Computed values

a vacuum-separated Hf₀.₅Zr₀.₅O₂ (101) slab containing 8 cation planes and constructed from the non-centrosymmetric orthorhombic structure (space group Pca2_1) (5 H₂O adsorbed for every 37 Å² of each face, alternately stacked Hf and Zr planes, polar direction parallel to c) was studied in LDA on r2SCAN+rVV10 geometries (remark: the same calculation in r2SCAN+rVV10 missed its lab check; includes the effect of the field from its faces' net charge), where its binding energy per adsorbed H₂O relative to the pristine film (negative for favorable binding) equals -1.551 eV. Within one-shot HSE06 on r2SCAN+rVV10 orbitals and geometries, a vacuum-separated HfO₂ (101) slab containing 8 cation planes and constructed from the non-centrosymmetric orthorhombic structure (space group Pca2_1) (ε_biaxial = -3%, 1 OH⁻(ads) on P+ and 1 H⁺(ads) on P− per cell of area 34 Å², polar axis ∥ [001]) (remark: not checked against measurements; rough, as the bare film leaves this phase) is found to have a ΔE_rxn per pair of charges added to the faces (clean-slab reference, H₂O consumed, exothermic if negative) of -2.232 eV. a freestanding (111)-oriented film of cubic ZrO₂ (P-43m, 5 cation layers thick) (HF coverage of 1 per 45 Å² on each side) was studied in PBEsol on r2SCAN+rVV10 geometries (remark: not checked against measurements; the film left that phase as it relaxed, and what it became depends on the search; the bare film was held to its symmetry), where its binding energy per adsorbed HF relative to the pristine film (negative for favorable binding) equals -2.249 eV.